Computed values

MgVF6 (Fm-3m) by MACE-MPA-0 (machine-learned potential) (remark: without LO-TO splitting) => maximum zone-center phonon frequency (no LO-TO splitting) 625 cm^-1
FePtPdCu (I-4m2) by MACE-MPA-0 (machine-learned potential) (remark: without LO-TO splitting) => maximum zone-center phonon frequency (no LO-TO splitting) 219 cm^-1
vacancy-ordered double perovskite Cs2HfBr6 by PBEsol => calculated band gap 3.16 eV
Mn4FePtPd4 (P4mm) by PBEsol (remark: not the ground state) => transverse sound velocity v_t of the polycrystalline aggregate 2.447 km s⁻¹, Debye characteristic temperature from elastic data 338.2 K
Zr3Si4C7 (R3m) by SevenNet-0 (machine-learned potential) => lowest zone-center optical phonon frequency (negative if imaginary) 40.54 cm^-1
Ruddlesden–Popper Sr4Cr3O10, -1.6% biaxial strain in the (001) plane by PBEsol (remark: not the ground state) => magnetization M 0.34 μ_B/atom
Hg8S6TeSe (Pm) by PBEsol (remark: doubtful: two programs disagree under PBEsol) => average volume per atom 27.0 Å^3/atom
CuCoSnTe4 (Imma) by r²SCAN => B_0 61 GPa
ZrInAl2 (P4/mmm) by LDA (remark: without LO-TO splitting) => maximum zone-center phonon frequency (no LO-TO splitting) 300 cm^-1
HP1-SiS2 (P2_1/c), -2.4% uniaxial strain along [001] by vdW-DF-C09 => calculated band gap 2.58 eV
Ti2AlO (P63/mmc) by LDA => calculated band gap 0.00 eV
Mn2Pb3Se3Te2 (R-3m) by r²SCAN => formation energy per atom -0.61 eV per atom
Re3Pt12Co (P4/mmm) by PET-OMat-S (machine-learned potential) => C44 110.2 GPa, Poisson's ratio from the Hill-averaged bulk and shear moduli 0.342, v_L (polycrystal) 4.239 km s⁻¹, transverse sound velocity v_t of the polycrystalline aggregate 2.078 km s⁻¹, Debye characteristic temperature from elastic data 280.1 K
Tl2Cu2STe (Amm2) by r²SCAN => average volume per atom 27.9 Å^3/atom
CsK2Cr3Te6 (C2/m), spins alternating (100) planes by optPBE-vdW => magnetization M 0.00 μ_B/atom
In6N4PAs (P3m1) by OFR2 => average volume per atom 18.8 Å^3/atom